Computed values

Formula, Symmetry, Method, Remark, Electron effective mass [m_e]
Hf2ZrSe4S2, "Cm, monoclinic", mBEEF, -, 0.59
CaBePH, "P3m1, trigonal", HSE, -, 0.49
K2YScTe4, "P2/m, monoclinic", TASK, doubtful, 0.78
Pb4SSe2Te, "P4/mmm, tetragonal", r²SCAN, -, 0.15
ZrGeS2Se2, "P-3m1, trigonal", TASK, -, 0.39
Cs2PtF4Cl2, "I4/mmm, tetragonal", r²SCAN+SOC, -, 0.93
Ca2PtH4, I4/mmm, DFT-LDA, -, 0.14
IrBiP, "P21/c, monoclinic", r²SCAN, doubtful: the gap is so narrow that the bands may be inverted, 0.23